DFT results

PET-OMAD-S (machine-learned potential) gives LaIrAl in Pnma a Hill-averaged shear modulus G<sub>H</sub> of 20.19 GPa, a Young's modulus (Voigt–Reuss–Hill average) of 56.78 GPa, a Voigt-Reuss-Hill Poisson ratio ν<sub>VRH</sub> of 0.406, a speed of sound (longitudinal, polycrystalline) of 3.633 km s⁻¹, a polycrystalline shear wave velocity of 1.445 km s⁻¹ and a Debye temperature from elastic wave velocities of 178.1 K.

r2SCAN gives SrCo<sub>2</sub>Sb<sub>2</sub> in I4/mmm an average volume per atom of 21.2 Å3/atom.